Calculations on an O atom (neighbours Ga at 1.87 Å (which has 4 O), In at 2.13 Å (4 O), In at 2.16 Å (5 O); 2.76 Å from the defect) at an O vacancy (charge 0; the missing O was bonded to 1 In, 1 Ga and 2 Zn; nearest metals Ga at 1.7 Å, Zn at 1.9 Å, Zn at 2.0 Å, In at 2.9 Å and Ga at 3.2 Å) in a-In–Ga–Zn–O with cation ratio In:Ga:Zn = 4:2:3 (broadening = 1 eV, energy calibrated to expt. ZnO peak) with r²SCAN with a full core hole (remark: such values missed their lab check; a learned potential made the glass) yield an onset of the O K-edge absorption (where the cross-section reaches 0.25 Mb) of 531.23 eV, a centroid of the O K-edge absorption (over 528 to 548 eV) of 538.55 eV, a peak energy of the O K-edge absorption (1st of 3 peaks) of 533.4 eV, a peak energy of the O K-edge absorption (2nd of 3 peaks) of 536.7 eV and a peak energy of the O K-edge absorption (3rd of 3 peaks) of 539.3 eV.
Calculations on the gas-phase dissociation SnH(OH)2 → SnH(OH) + OH with ωB97M-V//ωB97X-D3(BJ) (remark: not checked against measurements) yield a bond dissociation energy at 0 K of 2.36 eV.
Calculations on imidazole adsorbed on bare Cu2O(111) (adsorbed as the whole molecule, 0.81 per square nanometre) with ωB97M-V//r²SCAN+rVV10 yield an adsorption energy (negative if bound) of -2.10 eV.
Calculations on Al/Rh-terminated RhAl(110) with adsorbed NH with rev-vdW-DF2 (remark: this method missed its lab check) yield a formation energy (against NH3(g) and H2(g)) of -0.24 eV.
With DFT (r2SCAN), we obtain for an O atom (bonded to 2 Ga and 1 Zn; 3.64 Å from the defect) at an O vacancy (charge +2; the missing O was bonded to 1 In and 2 Ga; nearest metals Ga at 2.1 Å, In at 2.2 Å, Ga at 2.4 Å, Zn at 3.0 Å and Ga at 3.0 Å) in amorphous InGaZnO4 (cooled at 270 K/ps) (remark: such values missed their lab check; a learned potential made the glass; includes a lasting rearrangement of the glass) a quadrupole coupling C_Q of ¹⁷O of 4.99 MHz and a field-gradient asymmetry η of 0.55.
Calculations on vanadium at a substitutional site in diamond cubic Si in Fd-3m (lowest-energy configuration for each charge state) with DD-r²SCAN (remark: the spin is unsure) yield a transition level above valence band (0/-1) of 0.22 eV, a pressure coefficient of the transition level's height above the valence band (0/-1) of 4 meV/GPa and a pressure coefficient of the transition level's depth below the conduction band (0/-1) of -21 meV/GPa.
With DFT (PBEsol), we obtain for a perovskite (CaTiO<sub>3</sub>)_8 cell with 1 Ca missing and Ta occupying 2 of the Ti positions (most stable configuration found, fully relaxed, P1 symmetry, pseudocubic a ≤ b ≤ c) (remark: not checked against measurements) a lattice constant a of 3.816 Å, a lattice constant b of 3.817 Å, a lattice constant c of 3.846 Å, a volume per formula unit of 55.99 Å³, a mean bond angle at the anions that join octahedra of 153.7 degrees and a largest deviation of a cell angle from 90° of 1.2 degrees.
Calculations on the gas-phase dissociative ionization e⁻ + SiCl2(NEtMe) → SiCl2⁺ + NEtMe + 2 e⁻ with CCSD(T)//ωB97X-D3(BJ) (remark: not checked against measurements) yield a thermochemical threshold energy at 0 K of 11.90 eV.
With optB88-vdW//r²SCAN+rVV10, we obtain for HfCl4 adsorbed on TiN(111), with a full layer of O in the places of the next N, and H on one O in three (0.93 nm² cell) (remark: not checked against measurements; includes a surface proton's move) a molecular adsorption energy (negative if bound) of -1.34 eV.
Calculations on the band of the Hf-Cl stretch of Cl bonded to Hf (the higher in wavenumber of 2 such; one mode per cell) at the reacting site after the step O-HfCl3* + N2H4 → O-HfCl2(NHNH2)* + HCl (earlier: HfCl4 binds at O-H and loses Cl as HCl) on low-cristobalite SiO<sub>2</sub>(101) (single-silanol coverage: 4.9 nm⁻²) (1.6 nm² surface cell) with rev-vdW-DF2 (remark: such values missed their lab check in r2SCAN+rVV10; the product may have lower forms; less sure, as it couples to atoms that were held) yield a harmonic wavenumber of 353 cm-1.
Calculations on an isolated Ca⁰–Tl⁰ atom pair (head-on impact, CM-frame energies, lowest electronic state obtained) with scalar-relativistic ωB97M-V (remark: not checked against measurements; lacks spin-orbit coupling, which matters here) yield a distance of closest approach (at 1 eV) of 2.467 Å, a distance of closest approach (at 3 eV) of 2.162 Å, a distance of closest approach (at 10 eV) of 1.810 Å, a distance of closest approach (at 30 eV) of 1.487 Å and a distance of closest approach (at 100 eV) of 1.153 Å.
With rev-vdW-DF2, we obtain for W_Al in Al<sub>3</sub>Ta(110) (Al-terminated, top-plane site) (remark: this method missed its lab check on pure metals) a substitution energy (W taken from solid W, Al returned to solid Al) of 2.70 eV and a segregation energy (from the like site 5.3 Å deep, negative if this site is favored) of 0.86 eV.